Zn on Al's site near the interface of amorphous Al2O3 on amorphous InGaZn4O7, 2.1 Å into the amorphous Al2O3 from interface 1, at a site bonded to 4 O | DFT (r2SCAN) (remark: one site in one model; shallow levels aren't counted) | only stable charge state within the gap of amorphous InGaZn₄O₇ -1 e
oxygen vacancy with 2 incorporated fluorine atoms near the interface of amorphous HfO₂ on amorphous InGaZn₄O₇, distance from interface 1 into the amorphous HfO₂: 1.0 Å | hybrid DFT (HSE06) (remark: one site in one model; shallow levels aren't counted) | only stable charge state within the gap of amorphous InGaZn₄O₇ 0.00 e